Computed values

strontium nickel phosphide SrNi5P3 (Cmcm), (130) facet, no spin by r2SCAN => work function 3.88 eV
Fe-Zn-Al compound Fe2ZnAl3 (I4122), (102) facet by r2SCAN => work function 4.44 eV
Mo4NH2 (Pbam), (100) surface by r2SCAN => work function 4.80 eV
Zr3Os3Si2B (P-62m), (10-12) surface by r2SCAN => work function 3.76 eV